DFT results

monoclinic ZrO2 in P21/c, Hf on Zr's site next to Nb on Zr's site, charge -1, spin 1, about C1 symmetry, nucleus: Zr with 7 O at 2.07 to 2.26 Å, 3.43 Å from the atom with the most spin by DD-PBE0 on HSE06 geometries (remark: hardly checked against measurements for such a metal; the isotropic part lacks core polarization) -> Zr-91 spin-dipolar hyperfine constant A_dip (A∥ = A_iso + 2A_dip) 0.21 MHz
ordered Hf₀.₅Zr₀.₅O₂ in Pc, Y-vacancy pair (YHf–VO), polar orthorhombic phase, Hf and Zr in alternate (001) planes, charge 0, spin 1/2, on the O site with 2 Hf and 1 Zr at a mean 2.11 Å, about C1 symmetry, nucleus: Zr with 7 O at 2.04 to 2.28 Å, 3.54 Å from the atom with the most spin by HSE06 (remark: the isotropic part lacks core polarization) -> Zr-91 spin-dipolar hyperfine constant A_dip (A∥ = A_iso + 2A_dip) -0.61 MHz